Compound	Symmetry	System	Functional	Density of electronic states g(E) within roughly 0.2 eV on either side of the Fermi level [states/eV per atom]	Strain-induced change in total energy [meV atom⁻¹]	Mean in-plane stress (negative in compression) [GPa]
RuCo3Ge2Si2	Cm	-3% biaxial strain in the (001) plane	GGA-PBEsol	0.564	23.41	-9.581